Relaxed structures from a DFT study of F on N's site at the threading screw (c-type) dislocation in GaN (P63mc)

They can include metastable forms and reference structures, such as a clean host or a free molecule. Learned potentials proposed many of the starting structures, and made any amorphous part.

The defect in the dipole's cell (FGa336N335, charge +1, net moment 1 μB), relaxed in r2SCAN:
672
Lattice="17.5781 -19.2567 2.5678 20.6375 19.2567 -2.5087 0 0 10.3674" pbc="T T T"
N 15.38 13.289 -1.411
N 16.969 10.525 -1.349
N 23.315 10.564 -1.299
N 24.893 13.334 -1.289
N 20.143 10.547 -1.247
N 18.548 13.304 -1.201
N 21.72 13.324 -1.165
N 20.108 16.085 -0.957
N 23.285 16.097 -0.994
Ga 13.751 8.684 -0.928
Ga 26.521 8.739 -0.869
Ga 15.347 11.436 -0.815
Ga 15.347 5.94 -0.665
Ga 24.926 5.991 -0.656
Ga 16.944 8.692 -0.691
Ga 23.331 8.73 -0.658
Ga 24.924 11.483 -0.726
Ga 20.139 8.711 -0.598
Ga 18.539 11.448 -0.627
Ga 21.731 11.469 -0.598
Ga 16.936 14.19 -0.589
Ga 18.546 5.957 -0.51
Ga 21.737 5.976 -0.505
Ga 20.126 14.21 -0.468
Ga 23.319 14.225 -0.511
N 4.24 3.239 -0.251
Ga 16.958 3.208 -0.329
Ga 20.15 3.222 -0.275
Ga 23.333 3.242 -0.332
Ga 18.511 16.955 -0.256
Ga 21.699 16.966 -0.231
Ga 12.198 0.461 0.018
Ga 15.389 0.466 -0.009
Ga 18.576 0.469 0.005
Ga 21.751 0.482 0.017
Ga 24.905 0.514 -0.005
N 7.49 3.226 0.056
N 32.805 3.3 0.052
N 9.259 0.389 0.233
Ga 2.625 2.29 0.232
Ga 23.388 -2.265 0.38
Ga 5.822 2.286 0.352
Ga 34.425 2.298 0.411
Ga 13.827 -2.279 0.484
N 9.05 5.942 0.496
N 31.224 6.005 0.525
Ga 26.569 -2.242 0.607
N 10.619 8.693 0.685
Ga 24.981 -5.023 0.775
N 8.944 -3.137 0.779
N 10.737 3.208 0.802
N 29.522 3.318 0.76
N 29.652 8.755 0.762
N 7.428 -5.916 0.926
Ga 12.244 -5.013 0.915
Ga 10.633 -2.237 0.94
Ga 9.047 2.382 0.868
Ga 31.249 2.523 0.933
Ga 7.39 5.027 0.869
Ga 32.889 5.098 0.896
N 12.222 5.935 0.964
N 28.036 6.016 0.966
N 13.794 8.685 1.027
Ga 26.565 -7.798 1.07
N 31.367 -3.178 1.114
Ga 8.983 7.769 1.142
N 26.474 8.755 1.085
N 15.392 11.427 1.137
Ga 10.651 -7.756 1.155
Ga 28.15 -5.02 1.17
N 24.893 11.508 1.229
N 5.808 -3.158 1.315
N 15.375 5.912 1.292
N 24.901 5.964 1.299
N 16.967 8.677 1.263
N 23.312 8.725 1.295
N 18.555 11.454 1.325
Ga 29.738 -7.81 1.43
Ga 9.062 -4.974 1.369
N 13.803 3.131 1.433
N 26.492 3.187 1.375
Ga 10.582 5.017 1.385
Ga 29.68 5.127 1.391
N 18.556 5.927 1.444
N 21.733 5.946 1.449
N 20.141 8.702 1.355
N 21.724 11.481 1.355
N 16.978 14.209 1.363
N 23.304 14.258 1.443
Ga 7.476 -7.758 1.51
N 34.514 -3.182 1.494
Ga 29.735 -2.21 1.52
Ga 12.163 7.775 1.527
N 20.136 14.235 1.484
N 16.977 3.16 1.628
N 23.338 3.184 1.625
Ga 28.101 7.848 1.576
Ga 13.758 10.52 1.632
Ga 31.323 -5.059 1.656
N 7.157 -0.367 1.661
N 28.269 0.39 1.712
N 20.16 3.176 1.681
Ga 26.517 10.587 1.729
N 18.545 16.991 1.696
N 21.708 17.004 1.723
Ga 5.873 -5.023 1.788
N 1.009 -0.406 1.849
N 4.154 -0.387 1.804
N 32.844 -0.399 1.813
Ga 15.349 7.771 1.831
Ga 15.372 13.237 1.819
Ga 7.393 -2.248 1.888
N 36.047 -0.406 1.905
N 15.418 0.393 1.947
Ga 28.124 2.336 1.909
Ga 13.753 5.02 1.862
Ga 26.523 5.075 1.85
Ga 24.927 7.822 1.864
Ga 16.954 10.514 1.881
Ga 23.333 10.565 1.931
Ga 24.925 13.328 1.939
N 29.552 -0.267 2.025
N 12.251 0.287 1.974
N 18.596 0.417 1.961
N 21.785 0.425 1.973
N 24.989 0.417 1.957
Ga 18.547 7.783 1.993
Ga 21.74 7.804 2.005
Ga 20.143 10.54 1.984
Ga 18.549 13.272 2.027
Ga 32.892 -2.327 2.135
Ga 12.23 2.216 2.05
Ga 16.953 5.035 2.093
Ga 23.337 5.062 2.096
Ga 21.734 13.302 2.065
Ga 4.244 -2.275 2.186
N 2.609 2.353 2.187
Ga 20.148 5.048 2.164
Ga 23.319 16.061 2.233
N 15.376 -16.029 2.323
N 18.597 -16.022 2.254
N 17.022 -2.335 2.279
N 20.216 -2.325 2.261
N 23.421 -2.323 2.339
Ga 8.802 0.344 2.308
Ga 15.383 2.285 2.314
Ga 24.939 2.32 2.299
N 5.798 2.381 2.301
Ga 20.129 16.038 2.27
N 13.84 -2.358 2.435
Ga 18.568 2.298 2.396
Ga 21.754 2.308 2.4
N 34.413 2.358 2.369
N 16.997 -13.286 2.512
N 20.207 -13.285 2.512
N 18.619 -5.067 2.485
N 21.817 -5.063 2.53
N 18.608 -10.546 2.61
N 17.016 -7.804 2.634
N 20.215 -7.806 2.616
N 15.423 -5.074 2.588
N 26.654 -2.341 2.584
Ga 2.594 0.464 2.587
Ga 5.711 0.476 2.583
Ga 31.329 0.632 2.582
N 13.802 -13.255 2.676
N 23.421 -13.294 2.688
N 15.41 -10.535 2.695
N 21.814 -10.548 2.682
N 23.415 -7.804 2.749
N 25.013 -5.054 2.73
Ga 17.01 -0.452 2.699
Ga 20.188 -0.445 2.702
Ga 23.375 -0.433 2.73
Ga 34.469 0.451 2.672
Ga 37.647 0.455 2.664
Ga 17.005 -16.969 2.807
N 13.816 -7.803 2.805
Ga 13.848 -0.457 2.752
Ga 26.574 -0.432 2.751
N 8.961 2.27 2.825
N 7.419 5.057 2.822
N 25.015 -10.559 2.91
N 12.203 -10.516 2.932
N 12.234 -5.082 2.866
N 10.678 -2.417 2.9
N 31.192 2.555 2.884
N 32.856 5.125 2.851
N 26.602 -7.811 3.024
Ga 18.62 -3.198 2.978
Ga 21.806 -3.191 3.011
Ga 4.197 3.212 2.975
Ga 15.416 -14.215 3.142
Ga 18.604 -14.218 3.064
Ga 21.789 -14.222 3.146
N 10.61 -7.756 3.112
N 28.201 -5.077 3.126
Ga 15.447 -3.204 3.069
Ga 10.716 -0.531 3.106
N 9.029 7.758 3.1
Ga 17.017 -11.464 3.246
Ga 20.201 -11.465 3.241
Ga 17.032 -5.953 3.207
Ga 20.211 -5.951 3.181
Ga 25.001 -3.173 3.179
Ga 18.615 -8.709 3.259
Ga 21.797 -8.709 3.32
Ga 23.391 -5.947 3.304
N 9.008 -4.981 3.33
Ga 7.374 3.177 3.269
Ga 32.901 3.266 3.314
N 10.627 4.965 3.346
N 29.617 5.104 3.344
Ga 23.382 -11.473 3.399
Ga 13.837 -11.436 3.408
Ga 15.436 -8.703 3.351
N 29.786 -7.814 3.386
Ga 13.856 -5.961 3.391
Ga 12.303 -3.231 3.367
Ga 24.972 -8.722 3.529
N 7.429 -7.74 3.467
N 29.924 -2.484 3.463
N 12.205 7.742 3.485
N 28.061 7.831 3.533
Ga 12.242 -8.681 3.586
Ga 26.553 -5.967 3.589
N 31.416 -5.104 3.604
N 13.793 10.513 3.587
Ga 10.652 -11.425 3.715
Ga 10.656 -5.917 3.735
N 5.84 -4.972 3.745
Ga 28.187 -3.249 3.678
Ga 8.978 5.916 3.721
N 26.484 10.583 3.684
N 7.425 -2.166 3.847
N 13.799 4.98 3.819
N 26.467 5.057 3.806
Ga 31.292 5.988 3.75
N 15.381 7.754 3.786
N 24.897 7.811 3.819
N 16.971 10.522 3.834
N 15.384 13.278 3.771
Ga 9.062 -8.669 3.919
Ga 28.148 -8.729 3.856
N 27.978 2.285 3.853
N 18.559 7.772 3.946
Ga 10.571 8.683 3.913
N 20.144 10.545 3.936
N 23.314 10.566 3.885
N 24.892 13.338 3.895
Ga 29.749 -5.989 4.01
Ga 9.078 -3.155 3.983
N 12.243 2.175 3.994
Ga 10.564 3.132 3.995
Ga 29.626 3.285 3.962
N 16.972 5.007 4.048
N 23.312 5.04 4.05
N 21.73 7.792 3.958
Ga 29.7 8.748 3.99
N 18.553 13.297 3.981
N 21.721 13.324 4.019
N 32.996 -2.294 4.066
N 4.249 -2.228 4.141
Ga 29.749 -0.686 4.085
N 20.146 5.024 4.118
Ga 7.476 -5.915 4.154
Ga 12.154 5.92 4.191
Ga 28.094 6.017 4.206
N 20.112 16.081 4.226
N 23.286 16.098 4.19
N 15.387 2.245 4.268
N 24.884 2.287 4.251
Ga 13.751 8.681 4.256
Ga 26.513 8.753 4.317
Ga 31.393 -3.327 4.357
N 18.566 2.263 4.35
N 21.736 2.275 4.354
Ga 15.349 11.429 4.368
Ga 5.892 -3.168 4.541
N 2.637 0.503 4.539
N 5.842 0.536 4.515
Ga 15.347 5.939 4.519
Ga 24.919 5.998 4.528
Ga 16.944 8.689 4.493
Ga 23.328 8.732 4.526
Ga 24.921 11.488 4.459
N 31.332 0.387 4.601
N 34.5 0.484 4.624
N 37.666 0.492 4.617
Ga 26.503 3.269 4.603
Ga 20.138 8.71 4.585
Ga 18.54 11.444 4.556
Ga 21.731 11.47 4.586
Ga 16.942 14.177 4.59
Ga 34.536 -3.255 4.721
N 13.779 -0.505 4.708
N 16.983 -0.489 4.654
N 20.166 -0.482 4.656
N 23.324 -0.478 4.683
N 26.41 -0.478 4.709
Ga 13.745 3.194 4.656
Ga 18.544 5.957 4.673
Ga 21.734 5.977 4.679
Ga 20.128 14.207 4.715
Ga 23.318 14.227 4.673
N 16.991 -16.914 4.763
N 18.605 -3.223 4.933
Ga 7.502 -0.399 4.901
Ga 28.019 0.519 4.904
N 4.243 3.239 4.932
Ga 16.957 3.208 4.855
Ga 20.147 3.223 4.909
Ga 23.326 3.246 4.852
Ga 18.517 16.946 4.927
N 18.599 -14.173 5.019
N 15.396 -3.226 5.025
N 21.81 -3.223 4.968
Ga 32.916 -0.536 5.004
Ga 4.253 -0.446 5.037
Ga 21.701 16.966 4.953
N 15.399 -14.173 5.098
N 21.796 -14.168 5.1
N 20.215 -5.963 5.135
N 25.019 -3.223 5.14
Ga 1.053 -0.461 5.077
Ga 36.087 -0.481 5.133
N 10.462 -0.402 5.087
N 17.005 -11.437 5.2
N 20.206 -11.438 5.194
N 18.611 -8.7 5.212
N 17.009 -5.96 5.161
Ga 12.197 0.462 5.202
Ga 15.388 0.467 5.175
Ga 18.572 0.47 5.189
Ga 21.742 0.483 5.2
Ga 24.884 0.517 5.178
N 7.491 3.226 5.24
N 15.408 -8.691 5.305
N 21.814 -8.706 5.274
N 13.798 -5.951 5.347
N 23.42 -5.968 5.26
N 12.167 -3.197 5.331
N 32.862 3.259 5.261
N 23.407 -11.454 5.352
N 13.809 -11.417 5.362
N 9.26 0.389 5.417
Ga 2.63 2.289 5.415
Ga 15.412 -16.052 5.543
Ga 18.597 -16.047 5.481
N 12.201 -8.682 5.542
N 25.011 -8.729 5.485
N 26.61 -5.98 5.547
Ga 17.011 -2.281 5.508
Ga 20.198 -2.278 5.488
Ga 5.824 2.286 5.535
N 28.225 -3.216 5.637
Ga 23.383 -2.266 5.562
Ga 34.483 2.26 5.591
Ga 17.013 -13.295 5.741
Ga 20.192 -13.295 5.741
N 10.609 -11.431 5.671
N 10.59 -5.92 5.695
Ga 18.615 -5.03 5.715
Ga 13.827 -2.278 5.667
N 9.05 5.941 5.68
N 31.242 5.985 5.707
Ga 18.609 -10.54 5.84
N 28.196 -8.741 5.814
Ga 20.206 -7.786 5.846
Ga 15.43 -5.029 5.819
Ga 21.799 -5.03 5.759
Ga 26.556 -2.246 5.785
Ga 13.847 -13.265 5.911
Ga 23.374 -13.307 5.915
Ga 15.432 -10.527 5.928
Ga 21.792 -10.545 5.911
N 9.019 -8.678 5.875
Ga 17.024 -7.781 5.866
Ga 31.3 2.344 5.857
N 29.614 3.236 5.914
N 10.619 8.689 5.869
N 29.659 8.744 5.947
Ga 13.837 -7.775 6.036
Ga 23.389 -7.793 5.978
N 29.791 -5.976 5.968
Ga 24.976 -5.028 5.957
N 8.944 -3.135 5.963
N 10.738 3.207 5.986
Ga 24.975 -10.566 6.137
N 7.427 -5.911 6.11
Ga 12.245 -5.011 6.098
Ga 10.633 -2.236 6.124
Ga 9.048 2.382 6.053
Ga 7.391 5.026 6.053
Ga 32.895 5.064 6.087
N 12.222 5.934 6.148
Ga 12.244 -10.518 6.161
N 28.072 5.979 6.161
N 13.794 8.681 6.211
Ga 10.651 -7.751 6.34
Ga 26.561 -7.807 6.252
Ga 28.135 -5.052 6.345
N 31.385 -3.204 6.289
Ga 8.983 7.767 6.326
N 26.486 8.741 6.272
N 15.393 11.421 6.321
N 16.968 8.675 6.447
N 24.897 11.503 6.414
N 5.808 -3.156 6.5
N 15.375 5.91 6.476
N 24.912 5.956 6.483
N 20.143 8.699 6.539
N 23.317 8.722 6.48
N 18.557 11.449 6.509
N 21.726 11.48 6.539
N 16.982 14.192 6.543
Ga 29.738 -7.816 6.613
Ga 9.062 -4.971 6.553
Ga 29.696 -2.333 6.636
N 13.803 3.13 6.617
N 26.522 3.171 6.562
Ga 10.582 5.016 6.569
Ga 29.721 5.059 6.559
N 18.558 5.926 6.628
N 21.737 5.944 6.633
N 23.305 14.257 6.627
Ga 7.475 -7.753 6.695
N 34.53 -3.201 6.678
Ga 12.163 7.773 6.711
N 20.135 14.235 6.669
Ga 31.329 -5.076 6.84
N 7.157 -0.365 6.846
N 16.978 3.16 6.812
N 23.345 3.183 6.809
Ga 28.116 7.825 6.759
Ga 13.758 10.515 6.816
N 28.233 0.364 6.882
N 20.162 3.176 6.865
Ga 26.522 10.579 6.913
N 18.538 16.992 6.884
N 21.705 17.005 6.907
Ga 5.873 -5.021 6.972
N 1.013 -0.408 7.033
N 4.156 -0.386 6.987
N 32.896 -0.446 6.986
Ga 13.753 5.019 7.045
Ga 26.536 5.062 7.032
Ga 15.35 7.769 7.015
Ga 24.933 7.816 7.048
Ga 15.372 13.229 7.005
Ga 7.394 -2.246 7.072
N 36.054 -0.418 7.095
N 15.417 0.392 7.131
N 18.595 0.417 7.145
N 24.977 0.417 7.142
Ga 28.164 2.31 7.068
Ga 16.955 10.511 7.065
Ga 23.335 10.562 7.115
Ga 24.927 13.326 7.123
N 29.489 -0.376 7.179
N 12.251 0.287 7.158
N 21.781 0.425 7.157
Ga 12.231 2.216 7.234
Ga 18.549 7.782 7.177
Ga 21.742 7.802 7.19
Ga 20.146 10.537 7.168
Ga 18.553 13.265 7.213
Ga 21.734 13.301 7.249
Ga 32.913 -2.352 7.29
Ga 16.954 5.035 7.277
Ga 20.15 5.047 7.349
Ga 23.343 5.061 7.281
N 18.606 -16.021 7.437
Ga 4.245 -2.275 7.37
N 20.214 -2.325 7.444
N 2.611 2.353 7.372
Ga 23.318 16.061 7.417
N 15.399 -16.024 7.5
N 17.021 -2.335 7.463
N 23.416 -2.323 7.522
Ga 8.802 0.345 7.493
Ga 31.277 0.398 7.478
Ga 15.384 2.285 7.498
Ga 24.95 2.319 7.481
N 5.799 2.382 7.485
Ga 20.127 16.039 7.455
N 13.839 -2.359 7.619
Ga 18.569 2.298 7.58
Ga 21.758 2.309 7.584
N 34.438 2.328 7.551
N 17 -13.285 7.696
N 20.209 -13.284 7.696
N 18.618 -5.068 7.669
N 21.815 -5.064 7.713
N 18.608 -10.546 7.794
N 17.015 -7.806 7.819
N 20.214 -7.806 7.8
N 15.422 -5.075 7.772
N 26.646 -2.344 7.767
Ga 34.468 0.43 7.845
Ga 2.595 0.464 7.771
Ga 5.712 0.476 7.767
Ga 37.649 0.453 7.842
N 13.803 -13.268 7.866
N 23.421 -13.295 7.872
N 15.409 -10.539 7.881
N 21.814 -10.548 7.866
N 23.413 -7.806 7.933
N 25.01 -5.058 7.913
Ga 13.847 -0.458 7.936
Ga 17.009 -0.452 7.883
Ga 20.186 -0.445 7.887
Ga 23.368 -0.434 7.915
Ga 26.549 -0.431 7.932
N 31.252 2.23 7.921
Ga 17.018 -16.972 7.988
N 13.816 -7.805 7.99
N 8.962 2.271 8.009
N 7.419 5.058 8.006
N 32.837 5.051 8.033
N 25.013 -10.563 8.093
N 12.205 -10.522 8.117
N 12.233 -5.083 8.05
N 10.678 -2.418 8.084
Ga 18.607 -14.219 8.248
N 26.596 -7.823 8.207
Ga 18.619 -3.199 8.162
Ga 21.803 -3.192 8.195
Ga 4.198 3.213 8.159
Ga 15.423 -14.219 8.328
Ga 21.79 -14.222 8.33
N 10.611 -7.759 8.296
N 28.186 -5.118 8.303
Ga 15.446 -3.205 8.253
Ga 10.716 -0.531 8.29
N 9.03 7.76 8.284
Ga 17.018 -11.465 8.43
Ga 20.201 -11.465 8.425
Ga 18.615 -8.709 8.443
Ga 17.03 -5.954 8.391
Ga 20.209 -5.952 8.365
Ga 24.992 -3.177 8.362
Ga 15.435 -8.707 8.536
Ga 21.795 -8.71 8.504
Ga 23.387 -5.949 8.488
N 9.009 -4.983 8.514
Ga 7.374 3.177 8.453
Ga 32.854 3.161 8.45
N 10.627 4.966 8.53
N 29.653 5.008 8.518
Ga 23.38 -11.475 8.583
Ga 13.836 -11.446 8.593
N 29.786 -7.823 8.569
Ga 13.856 -5.963 8.575
Ga 12.303 -3.233 8.552
N 29.889 -2.589 8.58
Ga 24.967 -8.728 8.715
N 7.433 -7.744 8.652
N 12.205 7.744 8.669
N 28.075 7.8 8.714
Ga 12.242 -8.687 8.77
Ga 26.538 -5.987 8.779
N 31.416 -5.114 8.791
N 13.792 10.517 8.772
Ga 10.656 -11.442 8.897
Ga 10.656 -5.92 8.919
N 5.841 -4.973 8.929
Ga 28.141 -3.314 8.87
Ga 8.978 5.918 8.905
Ga 31.295 5.956 8.933
N 26.489 10.572 8.867
Ga 28.147 -8.734 9.04
N 7.425 -2.166 9.031
N 27.994 2.251 9.031
N 13.799 4.98 9.003
N 26.476 5.04 8.986
N 15.381 7.755 8.97
N 24.902 7.804 9.002
Ga 9.064 -8.677 9.103
Ga 29.518 -0.858 9.125
N 18.559 7.773 9.13
N 21.732 7.792 9.142
Ga 10.572 8.686 9.097
Ga 29.747 -6.001 9.197
Ga 9.078 -3.156 9.167
N 12.243 2.175 9.178
Ga 10.564 3.133 9.179
Ga 29.655 3.197 9.181
N 16.973 5.007 9.231
N 23.317 5.037 9.233
Ga 29.704 8.735 9.174
Ga 7.476 -5.918 9.337
N 32.999 -2.327 9.251
N 4.248 -2.228 9.325
N 20.148 5.023 9.301
N 24.894 2.282 9.431
Ga 12.155 5.922 9.375
Ga 28.112 5.981 9.381
F 31.385 -0.098 9.482
N 15.388 2.245 9.452
N 18.568 2.263 9.534
N 21.741 2.274 9.538
Ga 31.377 -3.342 9.552
Ga 5.892 -3.169 9.724
N 2.633 0.503 9.723
N 5.84 0.537 9.699
N 16.985 -0.489 9.838
N 20.172 -0.481 9.841
N 34.464 0.494 9.805
N 37.659 0.496 9.798
Ga 13.746 3.194 9.839
Ga 26.513 3.26 9.786
N 16.996 -16.917 9.946
Ga 34.545 -3.285 9.906
N 13.78 -0.506 9.892
N 23.339 -0.477 9.868
N 26.457 -0.462 9.892
N 18.607 -3.224 10.117
Ga 7.501 -0.4 10.084
Ga 28.054 0.563 10.133
N 18.598 -14.174 10.203
N 15.397 -3.227 10.209
N 21.814 -3.222 10.152
Ga 4.251 -0.446 10.221
N 15.397 -14.185 10.283
N 21.796 -14.167 10.284
N 17.009 -5.962 10.345
N 20.216 -5.963 10.319
N 25.028 -3.216 10.323
Ga 33.05 -0.652 10.274
Ga 1.05 -0.459 10.261
Ga 36.089 -0.473 10.316
N 10.462 -0.402 10.271
N 17.003 -11.441 10.384
N 20.206 -11.438 10.378
N 18.61 -8.701 10.396
N 23.423 -5.965 10.444
N 23.408 -11.452 10.537
N 13.8 -11.443 10.547
N 15.405 -8.7 10.489
N 21.815 -8.705 10.458
N 13.798 -5.955 10.531
N 12.167 -3.199 10.515
Ga 15.411 -16.063 10.731
Ga 18.597 -16.049 10.665
N 12.199 -8.692 10.726
N 25.014 -8.724 10.671
N 26.619 -5.967 10.737
Ga 17.012 -2.281 10.692
Ga 20.2 -2.278 10.672
N 28.252 -3.18 10.829
Ga 17.009 -13.3 10.925
Ga 20.192 -13.295 10.925
N 10.609 -11.458 10.854
N 10.59 -5.924 10.878
Ga 18.615 -5.032 10.899
Ga 21.801 -5.03 10.943
Ga 18.607 -10.542 11.024
N 28.197 -8.738 10.997
Ga 17.021 -7.785 11.049
Ga 20.206 -7.787 11.03
Ga 15.429 -5.031 11.002
Ga 13.828 -13.301 11.089
Ga 23.374 -13.306 11.099
Ga 15.425 -10.54 11.11
Ga 21.792 -10.544 11.095
N 9.021 -8.689 11.059
Ga 13.835 -7.78 11.22
Ga 23.39 -7.79 11.162
N 29.79 -5.969 11.152
Ga 24.977 -10.562 11.322
Ga 12.241 -10.531 11.344
